* cubic CsMoH3 (Pm-3m): DFT (PBE) (remark: doubtful) density of states within about 0.2 eV of the Fermi level 0.332 states/eV per atom, spin polarisation near the Fermi level -25.26 %
* hexagonal RuCrCN (P-6m2): LAK (remark: doubtful: it includes the strain energy of another functional's geometry) formation energy 0.40 eV/atom